DFT results

Task: estimate the LAK on r2SCAN geometries result for CdTe:Sb (F-43m, N_Sb = 9.0×10²⁰ cm⁻³, 6.25% of Te sites) (periodically repeated neutral impurity, at the pure host's r2SCAN+rVV10 lattice constants, SOC not included) (remark: the same calculation in HSE06 missed its lab check).
Answer: blue shift of the absorption edge 0.193 eV

Q: What does LAK on r2SCAN geometries give for the P-4m2 phase of GaAlAs₂ with beryllium substituted for 6.25% of its gallium atoms (6.8×10²⁰ dopants per cm³) (neutral dopants arranged periodically in an ordered alloy, fixed undoped r2SCAN cell, without spin-orbit interaction) (remark: the same calculation in HSE06 missed its lab check)?
A: The optical bandgap increase with E_F lowered rigidly in the undoped host bands to give the same hole count is 0.220 eV, the optical m* (undoped host, RBA, same hole density p) is 0.498 m0 and the unscreened free-carrier plasma energy from rigid emptying of the undoped host's valence bands to the same hole concentration is 1.38 eV.

Q: What does r²SCAN give for the P-4m2 phase of GaAlAs₂ with magnesium substituted for 6.25% of its gallium atoms (6.8×10²⁰ dopants per cm³) (neutral dopants arranged periodically in an ordered alloy, fixed undoped r2SCAN cell, without spin-orbit interaction) (remark: the same calculation in HSE06 missed its lab check)?
A: The optical bandgap increase with E_F lowered rigidly in the undoped host bands to give the same hole count is 0.266 eV, the optical m* (undoped host, RBA, same hole density p) is 0.484 m0 and the unscreened free-carrier plasma energy from rigid emptying of the undoped host's valence bands to the same hole concentration is 1.40 eV.

Q: What does TASK on r2SCAN+rVV10 geometries give for heavily P-doped γ-InSe (R3m), [P] = 1.1×10²¹ cm⁻³ (6.25% of Se sites) (bulk van der Waals crystal, ordered neutral dopants on the site next to 3 In in the layer's lower half along z, lattice fixed at undoped-host r2SCAN+rVV10 values, 3m site, without spin-orbit coupling) (remark: the same calculation in HSE06 missed its lab check; another form is close in energy, and other methods may prefer it)?
A: The optical bandgap increase with E_F lowered rigidly in the undoped host bands to give the same hole count is 0.894 eV, the optical m* (undoped host, RBA, same hole density p) is 0.694 m0 and the unscreened free-carrier plasma energy from rigid emptying of the undoped host's valence bands to the same hole concentration is 1.45 eV.

Task: estimate the TASK on r2SCAN geometries result for ZnTe (F-43m) with Br on 3.12% of the Te sites (5.6×10²⁰ cm⁻³) (periodic array of neutral dopants, at the undoped r2SCAN+rVV10 lattice, no spin-orbit coupling) (remark: the same calculation in HSE06 missed its lab check).
Answer: BM shift (undoped host, RBA, same electron density n) 0.527 eV, electron optical mass (pristine host, rigid-band model, same carrier concentration) 0.271 m0 and rigid-band unscreened plasma energy of the pristine host at equal electron density 1.68 eV

Q: What does TASK on r2SCAN geometries give for GaAs:Ca (F-43m, N_Ca = 6.9×10²⁰ cm⁻³, 3.12% of Ga sites) (neutral dopants in a periodic supercell, undoped r2SCAN lattice parameters, without SOC) (remark: the same calculation in HSE06 missed its lab check)?
A: The optical bandgap increase with E_F lowered rigidly in the undoped host bands to give the same hole count is 0.421 eV, the optical m* (undoped host, RBA, same hole density p) is 0.400 m0 and the unscreened free-carrier plasma energy from rigid emptying of the undoped host's valence bands to the same hole concentration is 1.54 eV.

Task: estimate the LAK on r2SCAN geometries result for InSb (F-43m) with Cd on 3.12% of the In sites (4.5×10²⁰ cm⁻³) (periodic array of neutral dopants, at the undoped r2SCAN+rVV10 lattice, no spin-orbit coupling) (remark: the same calculation in HSE06 missed its lab check).
Answer: optical bandgap increase with E_F lowered rigidly in the undoped host bands to give the same hole count 0.399 eV, optical m* (undoped host, RBA, same hole density p) 0.380 m0 and unscreened free-carrier plasma energy from rigid emptying of the undoped host's valence bands to the same hole concentration 1.28 eV

Q: What does LAK on r2SCAN geometries give for GaAlAs2 (P-4m2) with Cd on 12.5% of the Al sites (1.4×10²¹ cm⁻³) (ordered alloy, periodic array of neutral dopants, at the undoped r2SCAN lattice, no spin-orbit coupling) (remark: the same calculation in HSE06 missed its lab check)?
A: The optical bandgap increase with E_F lowered rigidly in the undoped host bands to give the same hole count is 0.330 eV, the optical m* (undoped host, RBA, same hole density p) is 0.526 m0 and the unscreened free-carrier plasma energy from rigid emptying of the undoped host's valence bands to the same hole concentration is 1.89 eV.